Computed values

Calculations on CuNiSc(110) surface [Imma] (without spin polarization) with r²SCAN yield a surface energy of 1.76 J/m².

With r²SCAN, we obtain for ReMo2In18O36(0001) surface [P-3] an ionization energy of 5.23 eV.

Calculations on Zr4SiC2(10-12) surface [P6_3/mmc] with r²SCAN yield a surface energy of 1.89 J/m².

Calculations on Ga4Sb3As [I-42m] with r2SCAN+rVV10 yield a magnetic moment of 0.00 μB per atom.

Calculations on ordered Mg0.5Hg0.5O [R-3m] with B3LYP yield a magnetic moment of 0.00 μB per atom.

Calculations on Cu replacing Al in AlZn2O2N [Cmc2_1] with the study of a defect (r2SCAN, against HSE06's band edges) yield a defect's formation energy in mid-gap, under the growth that favours it of 3.64 eV.

With r2SCAN+rVV10, we obtain for Sc2SrO4 [Cmcm] an electron effective mass of 0.78 electron masses.

With HSE06, we obtain for InAsTe3 [R3m] a calculated least direct gap of 1.11 eV.

Calculations on a neutral Sr monovacancy in Sr8Sb5I [I-4] with r2SCAN+rVV10 yield a change of the net moment by a vacancy of 0.79 μB.

With r²SCAN, we obtain for Sc7Rh2Te2 [Imm2] an elongation of the equilibrium shape of 1.41, a flatness of the equilibrium shape of 1.023, a share of the equilibrium shape on its main form of face of 41 %, a mean surface energy of the equilibrium shape of 0.96 J/m², a formation energy of a 5 nm particle of -0.732 eV per atom and a sphericity of the equilibrium shape of 0.92.

With r²SCAN, we obtain for the (10-11) surface of DyAl3C3 [P63/mmc] (remark: may be polar) a surface energy of 2.06 J/m².

Calculations on NiRb2O2 [I4/mmm] with r2SCAN+rVV10 yield a density of 3.96 g/cm³, an energy above competing phases of -22 meV/atom and a cohesive energy of 3.78 eV/atom.

With r²SCAN, we obtain for SnGa2ZnP4(211) surface [I-42m] a surface energy of 0.95 J/m².

With HSE06, we obtain for GaZr8Ge7O32 [I-4] a density of 6.03 g/cm³ and an energy above competing phases of 45 meV/atom.

With r2SCAN+rVV10, we obtain for a neutral Ga monovacancy in GaMg2CuSe4 [Pmn2_1] a change of the net moment by a vacancy of 2.96 μB.

With the study of a defect (r2SCAN, against HSE06's band edges), we obtain for interstitial Sc in LuAlO3 [Pnma] a defect's formation energy in mid-gap, under the growth that favours it of 7.31 eV and an interstitial's formation energy in mid-gap, from its element of 5.91 eV.